Crystal & Symmetry & Theory & Reflectance at 58.4 nm by TDDFT [%] & Reflectance at 30.4 nm by TDDFT [%] & Depth of absorption at 58.4 nm by TDDFT [nm] & Depth of absorption at 30.4 nm by TDDFT [nm] \\
\hline
Re$_6$RuOs & P$\bar{6}$m2 & r2SCAN & 48.0 & 0.38 & 3.9 & 33.8 \\